The reaction O-[C4H12NSi]* + Ru(acac)3 → O-Ru(acac)2* + [C4H12NSi]acac (Ru(acac)3 = tris(acetylacetonato)ruthenium) at a full inhibitor layer of bis(dimethylamino)dimethylsilane (bound by SiMe2(NMe2)2 + H* → SiC4H12N* + C2H7N; 2.1 per nm²), less one molecule per cell, on amorphous SiO2 with 4.1 OH per nm² (1.45 nm² cell, gas at 10 Pa) was studied in transition-state theory on HSE06-D3(BJ)//r²SCAN+rVV10 (remark: not checked against measurements; one patch of a glass that a learned potential made; the reference layer relaxed to a lower form; the slab has a lower form; with estimated vibrations), where its common logarithm of the net per-site reaction rate in s⁻¹ at 150 °C, competition from other reactions ignored equals -34.4, its common logarithm of the net per-site reaction rate in s⁻¹ at 250 °C, competition from other reactions ignored equals -28.7 and its common logarithm of the net per-site reaction rate in s⁻¹ at 350 °C, competition from other reactions ignored equals -24.8.